Calculated properties

## α-aluminum(III) oxide, complex of a Ga atom occupying an Al lattice site and a F atom occupying an O lattice site, charge +1, atom: O with 3 Al at 1.88 to 1.98 Å and 1 Ga at 1.89 Å, 1.9 Å from the defect
r2SCAN meta-GGA results
net Bader charge on O in the ground state: -1.56 e
change in O Bader charge relative to the perfect crystal: 0.12 e

## clean (001)-oriented C54 TiSi2 surface, O atom (in OH; bonded to H, and to Ti of the surface; accepting an H bond from O) of reacted H2O2 (split into OH (on Ti) and OH (on Si and Ti)), adsorption density 0.64 nm⁻²
r²SCAN on r²SCAN+rVV10 geometries results
remark: the thin slab distorts; the surface is metastable, as it has a lower form; other products may be lower
O Bader charge (ground state): -1.33 e
q_Bader(O) with the core hole (hole charge included): -0.85 e
extra electrons in the adsorbate's Bader volumes with the core hole relative to the ground state (overestimate of charge transfer): 0.38

## am-InGaZnO4 with a surface OH concentration of 6.9 per nm², surface O atom (bonded to H and 2 Ga; 1.8 Å below the adsorbate-free surface's top heavy atom) beside reacted F2 (split into F (on Ga and Zn) and F (on Ga)), adsorption density 0.86 nm⁻²
r²SCAN on r²SCAN+rVV10 geometries results
remark: one small patch, and a learned potential made the glass; the surface is metastable, as it has a lower form; other products may be lower
O Bader charge (ground state): -1.27 e
q_Bader(O) with the core hole (hole charge included): -0.83 e

## hydroxylated monoclinic HfO2(-111), with 2.3 terminal OH and 2.3 bridging OH per nm², surface O atom (bonded to Hf, and to Ti of the adsorbate; accepting an H bond from O; 0.1 Å above the adsorbate-free surface's top heavy atom) beside the adsorbed product of the step O-H* + TiCl4 → O-TiCl3* + HCl, coverage 0.76 per nm²
r²SCAN on r²SCAN+rVV10 geometries results
remark: the product may have lower forms
O Bader charge (ground state): -1.09 e
q_Bader(O) with the core hole (hole charge included): -0.70 e

## α-cristobalite SiO2 (101) with silanol number αOH = 4.9 nm⁻² (single silanols), surface O atom (bonded to H and Si, and to Al of the adsorbate; 0.1 Å above the adsorbate-free surface's top heavy atom) beside intact adsorbed Al(NMe2)3, adsorption density 0.61 nm⁻²
r²SCAN on r²SCAN+rVV10 geometries results
remark: at best metastable, as a reacted form is lower
O Bader charge (ground state): -1.51 e
q_Bader(O) with the core hole (hole charge included): -0.92 e

## clean Ir(111) surface, O atom (in C4MoO4; bonded to C; O-C 1.14 Å; one of 2 alike) of reacted Mo(CO)6 (split into C4MoO4 (on Ir) and 2 × CO (on Ir)), adsorption density 0.98 nm⁻²
r²SCAN on r²SCAN+rVV10 geometries results
remark: other products may be lower
O Bader charge (ground state): -1.13 e
q_Bader(O) with the core hole (hole charge included): -0.72 e
extra electrons in the adsorbate's Bader volumes with the core hole relative to the ground state (overestimate of charge transfer): 0.87
spread of initial-state O 1s binding-energy shifts over like sites (maximum minus minimum): 0.23 eV

## F/Si(100)-(2×1) (1 ML, one F per dimer atom), O atom (in C7H5CoO2; bonded to C, and to Si of the surface) of reacted CoCp(CO)2 (inserted into a surface Si-Si bond), adsorption density 0.85 nm⁻²
r²SCAN on r²SCAN+rVV10 geometries results
remark: other products may be lower
O Bader charge (ground state): -1.41 e
q_Bader(O) with the core hole (hole charge included): -0.85 e
extra electrons in the adsorbate's Bader volumes with the core hole relative to the ground state (overestimate of charge transfer): 0.27

## monoclinic ZrO2 (P21/c), As on Zr's site, charge -1
r2SCAN meta-GGA results
mean QTAIM charge q(O) of 2 atoms 1.8 Å from the centre of the defect: -1.28 e
Bader atomic charge at a single O site (distance to defect centre: 1.9 Å): -1.28 e
mean QTAIM charge q(O) of 3 atoms 2.6 Å from the centre of the defect: -1.31 e
Bader atomic charge at a single O site (distance to defect centre: 2.7 Å): -1.31 e
Bader atomic charge at a single Zr site (distance to defect centre: 3.1 Å): 2.64 e
Bader atomic charge at a single Zr site (distance to defect centre: 3.4 Å): 2.66 e